First-principles data

Zn segregated at the Σ7 (321)[-111] symmetric tilt grain boundary in fcc Ir (solute on the most highly compressed Ir site, 0.83 nm² of boundary per solute atom) was studied in r2SCAN (remark: this method missed its lab check), where its segregation energy from a substitutional site in bulk Ir (negative if bound) equals 0.16 eV.